{"formula": "Zr2CN", "sg": "Fd-3m", "xc": "PET-OMAD-S (machine-learned potential)", "relative energy E_rel (reference: R-3m ordering) [meV per atom]": 0.038}
{"formula": "TiAl3O6", "sg": "R3, no. 146", "case": "+2.25% (0001) biaxial strain", "xc": "DFT (r2SCAN)", "electronic DOS in a window of about ±0.2 eV centered on the Fermi energy [states/eV per atom]": 0.428, "spin polarization near the Fermi level [%]": 100, "largest atomic spin magnetic moment [μ_B]": 0.712}
{"formula": "InBr", "sg": "Cmcm", "case": "+2% uniaxial strain along [100], other dimensions held", "xc": "DFT (LDA)", "remark": "without LO-TO splitting", "maximum zone-center phonon frequency (no LO-TO splitting) [1/cm]": 109}
{"formula": "PtCuAl2", "sg": "P4mm", "xc": "DFT-PBEsol", "electronic DOS in a window of about ±0.2 eV centered on the Fermi energy [states/eV per atom]": 0.334, "mean Fermi speed [10⁵ m/s]": 8.005}
{"formula": "Zn3P2", "sg": "Pn-3m", "xc": "DFT-PBE", "electronic DOS in a window of about ±0.2 eV centered on the Fermi energy [states/eV per atom]": 0.131}
{"formula": "Ni3Cu4", "sg": "I4/mmm, no. 139", "case": "at 4 GPa", "xc": "EAM (force field)", "cell volume per atom [A^3/atom]": 11.3}
{"formula": "TiTa3Ru4", "sg": "Cmmm, no. 65", "xc": "DFT-PBE", "electronic DOS in a window of about ±0.2 eV centered on the Fermi energy [states/eV per atom]": 0.946}
{"formula": "Mo5B2Si", "sg": "I4/mcm", "case": "+1.2% biaxial strain in the (001) plane", "xc": "r2SCAN+SOC", "electronic DOS in a window of about ±0.4 eV centered on the Fermi energy [states/eV per atom]": 0.596}